Computed values

Task: estimate the PBEsol result for Zn2Cd2SeTe3 (C2).
Answer: harmonic mean of the directional hole effective masses 0.156 m_e, G_VRH 19.01 GPa, VRH-averaged elastic modulus E 50.41 GPa, Poisson's ratio from the Hill-averaged bulk and shear moduli 0.326 and v_L (polycrystal) 3.566 km/s

Task: estimate the PBE+D3(BJ) result for SeS (P2) (at 3 GPa).
Answer: average volume per atom 21 Å^3/atom

Task: estimate the LDA result for a 2D slab of Sb (remark: without LO-TO splitting).
Answer: highest phonon wavenumber at q = 0 (without LO–TO splitting) 209 cm-1

Q: What does PET-OMat-S (machine-learned potential) give for In2TlGaTe4 (I222) (-3.6% biaxial strain in the (100) plane)?
A: The strain energy E_s is 10.02 meV/atom and the average in-plane stress (σ_xx + σ_yy)/2 (tensile > 0) is -1.469 GPa.